Computed values

We ran r2SCAN + spin-orbit coupling on electrons in the conduction band of HfSrO3 (space group Imma, No. 74) and found that its peak τ-scaled power factor σS²/τ at 300 K is 5.9 ×10¹⁰ W/(m K² s), its peak τ-scaled power factor σS²/τ at 600 K is 24 ×10¹⁰ W/(m K² s) and its peak τ-scaled power factor σS²/τ at 900 K is 50 ×10¹⁰ W/(m K² s).
We ran HSE06 + spin-orbit coupling on electrons in the conduction band of B1 CsF and found that its max. power factor/τ (Seebeck magnitude ≥ 100 μV/K, T = 300 K) is 2.7 ×10¹⁰ W/(m K² s) and its max. power factor/τ (Seebeck magnitude ≥ 100 μV/K, T = 600 K) is 28 ×10¹⁰ W/(m K² s).